DFT results

LaAlTeO6 (No. 188), temperature: 300 / Boltzmann equation in r2SCAN / BTE-calculated mean phonon thermal conductivity κph at 300 K using the r²SCAN functional 11.59 W/m·K / minimum over directions of the r2SCAN lattice thermal conductivity (LTC) at 300 K 11.3 W/m·K / anisotropy factor κ_lat(max)/κ_lat(min) at T = 300 K from the BTE with the r2SCAN meta-GGA 1.04 / average phonon linewidth-to-frequency ratio at 300 K from the Boltzmann transport equation with r2SCAN 0.91 % / Wigner coherence term as a fraction of the total lattice thermal conductivity at 300 K (r2SCAN, Boltzmann transport) 1.90 %
yttrium magnesium aluminum carbide (YMg5Al9C10) (No. 1) / r2SCANh / calculated direct band gap 2.47 eV / calculated band-gap energy (incl. SOC) 2.36 eV / ρ 3.21 g/cm^3 / E_hull (compound itself excluded from the hull) 40 meV/atom
Ca3Mg6SnGeSi3(10-11) (No. 173) / r2SCAN (remark: may be polar) / E_surf 1.0 J/m²
TiB2O5 (No. 38) / r2SCANh, of the electrons alone, at long wavelengths / birefringence δ 0.130 / index of refraction (n) 1.761
CdGaSbS (No. 31), temperature: 900, bands: hse06, carriers: electrons, doping: 19 / AMSET without the carriers' screening of phonons (r2SCAN's bands fitted to HSE06's, with spin-orbit coupling) / AMSET electron drift mobility at T = 900 K 202 cm2/V·s / electron drift mobility along the second-best axis at T = 900 K from AMSET 210 cm2/V·s / relative contribution of polar optical phonons to electron scattering in the pure crystal at 900 K 94 % / Fröhlich scattering rate for electrons in the pristine material at 900 K 59.5 per ps / AMSET-calculated mobility at 900 K for an electron concentration of 10¹⁹ cm⁻³ 141 cm2/V·s / n-type electrical conductivity from AMSET at a carrier density of 10¹⁹ cm⁻³ and T = 900 K 225 S/cm
Y2ZnAlSiAsO2 (No. 160) / HSE06 with spin-orbit coupling where it matters, over all directions / electron effective mass m* 0.31 m0
barium cadmium antimonide (BaCd2Sb2) (No. 194) / r2SCAN (remark: without scattering by electrons; metallic, and in good metals electrons carry most of the heat; the lattice part leaves out scattering by electrons, so may be too high) / lattice thermal conductivity κa at 300 K from r2SCAN BTE calculations 2.25 W/m·K / BTE-calculated b-direction phonon thermal conductivity κph at 300 K in r2SCAN 2.25 W/m·K / κph ∥ c (300 K, BTE, r2SCAN) 1.62 W/m·K / isotropic average of the lattice thermal conductivity tensor at 300 K without isotopic disorder (phonon Boltzmann equation, r2SCAN meta-GGA) 2.05 W/m·K / r2SCAN Boltzmann-transport lattice thermal conductivity κl along the best-conducting direction at 300 K 2.25 W/m·K
CaTa3ON5 (No. 63) / HSE06 / net magnetization 0.0 μB per atom